Simulation summary

MgHgZnS$_{3}$ in #5, Sb$_\text{Hg}$, 1 of 5 replaced; r²SCAN; calculated widest gap in the density of states around E$_{F}$ 0.847 eV; calculated ε(lowest unoccupied) − ε(highest occupied) 0.415 eV
CsSnSb in #12; GGA-PBEsol; average volume per atom 39.5 Å³/atom